(11-20) trigonal Ag1 Al1 Cu1 surface (P3m1), 4.2 Å film | RPBE | electronic DOS in a window of about ±0.2 eV centered on the Fermi energy 0.537 states/eV per atom
hexagonal N1 Ti1 (P63/mmc) | DFT (PBEsol) | unit-cell parameter a 2.911 Å | c-axis lattice parameter 5.069 Å
FeSb2 (Pnnm) | DFT (PBE) | magnetization M 0.32 μ_B/atom
(10-10) rhombohedral Ag1 Li1 surface (R-3m), 6.8 Å film | DFT (PBE) | surface formation energy 0.61 J/m^2
orthorhombic Ir3 O8 W1 (Immm), neutral iridium vacancy (site 1 of 2), 24-atom cell | DFT (PBE) | electronic DOS in a window of about ±0.4 eV centered on the Fermi energy 0.585 states/eV per atom
ordered TiS0.5TeSe0.5, freestanding sheet | DFT (PBEsol) (remark: doubtful: it includes the strain energy of another functional's geometry) | ΔE_mix vs. isostructural 2D Ti2SSe3 and 2D Ti2STe3 2.471 meV atom⁻¹
CdHgTe2 (P-4m2) | WC (remark: doubtful: it includes the strain energy of another functional's geometry) | energy of mixing ΔE_mix (reference states: CdTe and HgTe, both in space group F-43m) 4.549 meV atom⁻¹
trigonal Se6 Sn2 Ta1 (P-3m1), tin-site scandium, 1 in 8 | PBE+D3(BJ) | electronic DOS in a window of about ±0.4 eV centered on the Fermi energy 0.330 states/eV per atom
AgCu7O4 (R-3m), neutral Cu vacancy (site 2 of 3), 24-atom cell, from the pure elements | PET-OMat-S (machine-learned potential) | formation energy E_f 0.34 eV
PtAs2 (P-3m1), (10-11) surface, 13.1 Å film | DFT (PBE) | electronic DOS in a window of about ±0.2 eV centered on the Fermi energy 0.497 states/eV per atom
beta-GaSe, freestanding sheet, 3 layers | DFT (LDA) | harmonic average of the effective mass of holes over crystal directions 2.122 m_e
orthorhombic BaTiO3, oxygen-site fluorine (next to 2 Ti), 1 in 18 | SevenNet-l3i5+D3(BJ) (machine-learned potential) | substitution energy E_sub -0.68 eV
hexagonal N1 Ni3 (P6322), neutral nickel vacancy, 24-atom cell, Ni-rich | MACE-MPA-0 (machine-learned potential) | formation energy E_f 0.74 eV
rhombohedral Bi1 Ge1 Sb1 Se4 (R3m), freestanding sheet, 2 layers | DFT (LDA) | cleaving energy 0.42 J/m^2
Li3BaGaTe4 (P-43m), neutral Te-on-Li antisite, 36-atom cell | PBE+D3 | calculated gap between the highest occupied and lowest unoccupied levels 0.000 eV
orthorhombic ordered W0.5Mo0.5 (Pmm2), tungsten-site zirconium (site 3 of 4), 1 in 16 | DFT (PBEsol) | unit-cell parameter a 4.452 Å | length of lattice vector b 4.458 Å | c-axis lattice parameter 6.302 Å | average nearest-neighbor distance at the 8-coordinate dopant site 2.770 Å | atomic volume change ΔΩ/Ω0 0.742 %